La3 N1 Sn1 [Pm-3m]; r2SCAN+rVV10; mean atomic volume 26.4 Å³/atom